Simulation summary

According to transition-state theory on rev-vdW-DF2//r²SCAN+rVV10, the reaction HfCl4 → HfCl3* + Cl* at a full inhibitor layer of butanal (bound by butanal → C4H7O* + ½ H2; 5.6 per nm²), less one molecule per cell, on clean (100) surface of TiN (1.78 nm² cell, gas at 10 Pa) (remark: not checked against measurements; from a constrained structure, not a true saddle; other bonds change too; the top may be a constrained point on the way into the layer; with estimated vibrations) has a log10(net TOF / s⁻¹) at 150 °C, without competing reactions of -6.1, a log10(net TOF / s⁻¹) at 250 °C, without competing reactions of -5.1 and a log10(net TOF / s⁻¹) at 350 °C, without competing reactions of -4.4.
At the transition-state theory on HSE06-D3(BJ)//r²SCAN+rVV10 level, MoO2Cl2 adsorbed on a full inhibitor layer of 3-hexyne (bound by hexyne + H* → C6H11*; 2.8 per nm²), less one molecule per cell, on native cobalt oxide, modelled as wurtzite CoO(0001) with 5.7 bridging OH/nm² (1.40 nm² cell, gas at 10 Pa) (remark: not checked against measurements; with estimated vibrations) shows a log10 of the equilibrium fractional coverage by the intact molecule at 400 °C, ignoring reactions of 0.0.